Simulation summary

A (11-20)-oriented surface of GeSi2 in P3m1, trigonal (7.9 Å film with H-terminated surfaces) was studied in DFT-PBEsol (remark: doubtful: it includes the strain energy of another functional's geometry), where its E_surf with the bulk solid and H2 molecules as reference states equals 0.134 J/m2.